| Formula | Symmetry | System | Method | Remark | Effective mass of electrons [m_e] |
|---|---|---|---|---|---|
| Rb2Ga2As2O | C2/m, No. 12 | - | r2SCAN | - | 0.28 |
| ordered Ba0.8Ca0.2F2 | I4/m, No. 87 | - | PBEsol | - | 0.51 |
| InGaSe3 | Cmc21, No. 36 | freestanding sheet, 1-layer slab | r2SCAN+D3(BJ) | - | 0.27 |
| ordered ZnSiP0.5SbAs0.5 | C2, No. 5 | - | HSE06 | - | 0.16 |
| SrCa7N4H4 | R3m | - | HSE06 | - | 1.52 |
| Zn3SSeTe | Imm2, No. 44 | - | PBEsol | - | 0.11 |
| cobaltic chloride | R-3, No. 148 | freestanding sheet, 1-layer slab | HSE06 | doubtful | 2.85 |
| Mg2VBr6 | C2/m, No. 12 | freestanding sheet, 2-layer | r2SCAN+D3(BJ) | doubtful: differences from other cells or methods may come from unequal k-meshes, smearings or other settings | 1.90 |
| MgPb6S7 | C2/m, No. 12 | - | optB86b-vdW | - | 0.21 |
| SrAgBiSe3 | P21/m, No. 11 | - | r2SCAN | - | 0.28 |
| Y2Ag2TeS3 | Cm | - | r2SCAN | - | 0.39 |
| KCuC2 | P4/mmm, No. 123 | - | r2SCAN | - | 0.53 |